According to r2SCAN on r2SCAN+rVV10 geometries, a surface Si atom (bonded to 3 Si, and to O of the adsorbate; 0.1 Å above the adsorbate-free surface's top heavy atom) beside reacted hexafluoroacetylacetone (enol) (turned into C5H3F6O2 (with H from the slab, on Si)) on Si(110):H with a single H on every topmost Si atom (at a coverage of 0.80/nm²) (remark: other products may be lower) has a Bader charge of Si (ground state) of 0.68 e and a Bader charge of Si (with the core hole, counting its charge) of -0.37 e.
According to r2SCAN on r2SCAN+rVV10 geometries, a surface Si atom (bonded to Si and 2 Ge, and to C of the adsorbate; 2.0 Å below the adsorbate-free surface's top heavy atom) beside reacted AlEt3 (split into C4H10AlCl (with Cl from the slab, with no bond to the surface) and C2H5 (on Si)) on Si0.5Ge0.5(100)-(2×1):Cl with one Cl per dimer atom (at a coverage of 0.82/nm²) (remark: one random arrangement of the alloy; other products may be lower) has a Bader charge of Si (ground state) of 1.06 e and a Bader charge of Si (with the core hole, counting its charge) of -0.23 e.
According to r2SCAN on r2SCAN+rVV10 geometries, a Si atom (bonded to 2 H and 2 I) of intact adsorbed SiH2I2 on bare (0001) face of beta-Si3N4 (at a coverage of 0.67/nm²) (remark: the surface is metastable, as it has a lower form; at best metastable, as a reacted form is lower) has a Bader charge of Si (ground state) of 2.22 e, a Bader charge of Si (with the core hole, counting its charge) of 0.94 e and an adsorbate's gain of Bader electrons with the core hole (which overstates the charge transfer) of 0.37.